First-principles data

the gas-phase ion-pair formation e⁻ + CrO2Et2 → Cr(O)Et2⁺ (rearranged) + O⁻ + e⁻ was studied in PBE0-D3(BJ)//ωB97X-D3(BJ) (remark: not checked against measurements; the double hybrid and the other functionals disagree), where its 0 K thermochemical limit for the reaction equals 10.75 eV.

An O atom (bonded to 1 Ga and 2 Zn; 2.92 Å from the defect) at interstitial H (charge +1; as a hydroxyl; nearest metals Ga at 2.4 Å, Ga at 2.8 Å, Ga at 2.8 Å, Zn at 2.8 Å and Ga at 2.9 Å) in a-In–Ga–Zn–O with cation ratio In:Ga:Zn = 1:2:1 was studied in DFT-r2SCAN (remark: not checked against measurements; a learned potential made the glass; includes a lasting rearrangement of the glass; without the cell's charged background, about 0.2 eV higher per unit of positive charge; with the core hole its sign may differ), where its O 1s binding energy shift in the initial-state approximation, relative to the O mean in the pristine film equals -0.44 eV and its ΔE_B(O 1s, initial state) with respect to the same site in the defect-free cell equals -0.02 eV.

Within PBEsol on HSE06 geometries, the (S_O–Cu_Zn) defect complex in wurtzite zinc monoxide (P63mc) (charge 0, spin 1/2, about Cs symmetry, nucleus: O with 4 Zn at 1.98 to 1.99 Å, 2.85 Å from the atom with the most spin) is found to have an isotropic ¹⁷O hyperfine constant A_iso of -6.62 MHz, an electron–nuclear dipolar coupling constant T for ¹⁷O (A∥ = A_iso + 2T) of -1.29 MHz, a ¹⁷O quadrupole coupling constant of 0.43 MHz and a local spin population from Voronoi analysis of 0.009 electrons.

Within r2SCAN+rVV10, a loss peak (mostly the O-H stretch of OH bonded to two Al; the lower in wavenumber of 2 such) in the infrared difference spectrum (after less before, reacting groups only, field normal to the surface, 20 cm-1 line width) of the step O-H* + (O)2HfCl2* → (O)3HfCl* + HCl (earlier: HfCl4 binds at O-H and loses Cl as HCl, then the grafted group loses Cl as HCl to another O-H) on hydroxylated α-Al2O3(0001) (15.3 bridging OH/nm²) (slab model with a cell area of 1.4 nm²) (remark: not checked against measurements; the product may have lower forms) is found to have a decrease in IR intensity per cell (single-line equivalent, matched by peak height) of 15 km/mol.

Within HSE06 at r2SCAN's lattice, the (H_i–H_i) defect complex in cubic scandium sesquioxide (Ia-3) (charge 0, C1 symmetry, local vibrational mode: the 2nd highest of 4, a rattling of H2 mixed with its rotation, which is far from harmonic) (remark: the structure may be metastable in r2SCAN) is found to have a harmonic vibrational frequency of 1101 cm-1.

Within RPBE//rev-vdW-DF2, the dissociation of adsorbed CCHCH2CHC into adsorbed CCHCHCHC and H on Pt(111) (remark: not checked against measurements) is found to have a reaction energy for separately adsorbed reactants and products of 0.00 eV.

A Hf atom (bonded to 6 O at 1.98 to 2.60 Å; 2.7 Å from the defect's centre; 2.9 Å into the amorphous HfO2 from the electrode's outer plane) at an N vacancy (0.3 Å outside the electrode's outer plane) in a stack of TaN(001)/amorphous HfO2/TaN(001) with an excess of 4.8 O atoms nm⁻² was studied in r2SCAN ΔSCF (remark: atoms' shifts narrowly missed their lab check; one small model of the interface; the stack has a lower, rebuilt form; includes a wider rearrangement of the stack; atoms move off their sites; a final state screened by an electron from the metal, up to 1 eV under the poorly screened one; the oxide's binding energies are probably too high), where its Hf 4f binding energy relative to gas-phase HfF4 (solid referenced to the Fermi level, gas to the vacuum level) equals -8.29 eV.

An ordered monolayer of the thiol C7H8S (R-SH → RS* + ½ H2, R = benzyl) on clean Ta(110) (3.72 molecules/nm², 2 per cell) was studied in optB88-vdW on rev-vdW-DF2 geometries (remark: not checked against measurements; a ring has leant over, and binds through its carbons), where its reaction energy per molecule relative to the uncoated surface and gas-phase molecules (negative = favorable) equals -3.38 eV.

Within DFT-HSE06, near-interface oxygen vacancy in a-HfO2/a-Al2O3 (at a depth of 1.9 Å in amorphous HfO2 from interface 1) (remark: one site in one model; a metastable level; this method missed its lab check) is found to have an E(+1/0) − E_V, with E_V of amorphous HfO2 of 3.94 eV, an E(0/-1) − E_V, with E_V of amorphous HfO2 of 4.45 eV and an E(-1/-2) − E_V, with E_V of amorphous HfO2 of 4.45 eV.

Within DFT-HSE06, the (Ti_Hf–Mg_Hf) defect complex in monoclinic hafnium(IV) oxide (most stable geometry for each charge state) (remark: not checked against measurements) is found to have a lowest principal value of the force dipole tensor at defect charge q = 0 (positive when it dilates the crystal) of -13.1 eV, a second-largest principal component of the elastic dipole tensor for charge state 0 (positive if the defect expands the lattice) of -7.5 eV and an elastic dipole tensor, max. principal value (q = 0, > 0 for expansion) of -3.0 eV.

Within rev-vdW-DF2, the band of the Si-Si stretch of SiH3 bonded to Si (mixed with the Si-Si stretch of SiH2 bonded to two Si; motion of the slab's own bonds; one mode per cell) at the reacting site after the step Si2H6(g) → Si2H5* + H* (at two neighbouring top atoms (bare Si and bare Si)) on otherwise H-covered Si(111) (1.2 nm² cell) (remark: not checked against measurements; the product may have lower forms; less sure, as it couples to atoms that were held) is found to have an IR intensity per cell with the field normal to the surface of 0.5 km/mol.

Within r2SCAN ΔSCF on r2SCAN+rVV10 geometries, a surface Ir atom (bonded to 9 Ir, and to C of the adsorbate; 0.1 Å above the adsorbate-free surface's top heavy atom) beside the adsorbed product of the step OMe* → O* + CH3* (earlier: OMe is adsorbed alone) on clean Ir(111) (coverage = 0.98/nm2) (remark: the product may have lower forms) is found to have an Ir 4f7/2 binding energy (referenced to the Fermi level, calibrated to one measured line) of 60.43 eV, an Ir 4f7/2 chemical shift referenced to the substrate's own Ir 4f7/2 line of -0.38 eV, an initial-state part of BE(Ir 4f7/2) − BE(substrate Ir 4f7/2) of -0.48 eV and an Ir 4f7/2 core-level shift from the substrate line (final-state part only) of 0.10 eV.